First-principles data

| crystal | space group | case | method | remark | result |
|---|---|---|---|---|---|
| hydroxylated wurtzite ZnO(10-10), with 3.0 terminal OH, 3.0 bridging OH and 3.0 H2O per nm² | - | C atom (in C5HF6O2; bonded to O and 2 C; one of 2 alike) of reacted hexafluoroacetylacetone (enol) (split into C5HF6O2 (on Zn) and H (on O)), coverage 0.75 per nm² | r2SCAN on r2SCAN+rVV10 geometries | other products may be lower; less sure, as electrons probably drifted into a level that the hole pulls down | Bader charge on core-ionised C, counting the hole's positive charge -0.29 e; increase in the adsorbate's Bader electron population with the core hole (an overestimate of the charge transfer) 0.24 |
| decomposition of surface-bound CH2CHCHCH2 to surface-bound CH2CHCHCH and hydrogen adatom on Rh(100) | - | - | harmonic transition-state theory on r2SCAN+rVV10//rev-vdW-DF2 | the same calculation in rev-vdW-DF2 missed its lab check on barriers | lg(k_fwd/s⁻¹) at 200 °C 8.9; lg(k_fwd/s⁻¹) at 300 °C 9.5; lg(k_fwd/s⁻¹) at 400 °C 10.0; log₁₀(k_−1/s⁻¹), reverse step, per site with θ = 1 for each reacting adsorbate, T = 300 °C 7.9; log10 γ at 300 °C, γ = reaction probability per gas-surface collision 0.0 |
| anatase titania | I41/amd, tetragonal | titanium-site chromium (CrTi), q = -1, S = 3/2, near-D2d symmetry | DD-PBE0 on HSE06 geometries | - | spin population summed over all Cr atoms 2.76 electrons; spin population summed over all O atoms 0.13 electrons; spin population summed over all Ti atoms 0.11 electrons |
| reaction Ti(CH3CH(CH3)O)4* → Ti(CH3CH(CH3)O)3(CH3C(CH3)O)* + H* on Si-terminated C54-TiSi2(111) precovered with 4.4 I per nm² | - | 1.82 nm² surface supercell | optB88-vdW//rev-vdW-DF2 | the same calculation in rev-vdW-DF2 missed its lab check on clean surfaces' barriers | E_TS − E_IS, with the adsorbed reactant as initial state 1.23 eV; transition-state energy referenced to the vapour-phase reactant 0.19 eV |
| titanium mononitride | Fm-3m, cubic | ordered alloy with Zr on 1 of 8 Ti sites, neutral Ti7ZrN8 cell of symmetry Fm-3m, in tension along [100], other stresses relaxed | r2SCAN | - | dilatation at 15% applied strain in tension 10.1 %; dilatation at 17.5% applied strain in tension 11.8 %; dilatation at 20% applied strain in tension 13.6 % |
| amorphous InGaZnO4 with a low mass density of 5.53 g cm⁻³ | - | Zn atom (neighbours O at 1.94, 1.95, 2.02 and 2.06 Å; nearest metal Ga at 3.03 Å; 3.72 Å from the defect) at an O vacancy holding one H (charge 0; as H on metal; the missing O was bonded to 4 In; nearest metals In at 2.2 Å, In at 2.3 Å, In at 2.6 Å, In at 2.7 Å and Ga at 3.6 Å) | LAK on r2SCAN geometries | a learned potential made the glass; this form is never the stable one in HSE06 | s-projected atomic spin population (PAW sphere) 0.003 electrons; p-projected spin density integrated over the atomic PAW sphere 0.003 electrons; d-projected spin population within the atomic PAW sphere 0.002 electrons |
| threefold-coordinated Ge atom bonded to two Ge and one O, close to the SiO2/Ge(001) interface | - | 0.6 Å into the Ge from interface 1, total charge 0, reaction: Ge• + NH3 → Ge-NH2 + H | HSE06 + transition-state theory with a kT/h prefactor | one path at one site in one model; the bonds that change differ from those named; the released atom ends up bonded, not free; not checked against measurements | common logarithm of the zero-point-corrected back-reaction rate in s⁻¹ at 125 °C 9.8; common logarithm of the zero-point-corrected back-reaction rate in s⁻¹ at 400 °C 11.3 |
| bare α-Al2O3(0001) | - | adsorbed product of the step H2 → H* + H* (H2 dissociates at a bond to H), coverage 0.73 per nm² | r2SCAN on r2SCAN+rVV10 geometries | the product may have lower forms | vacuum level (VL) shift due to the adsorbate, referenced to the adsorbate-free surface 0.47 eV |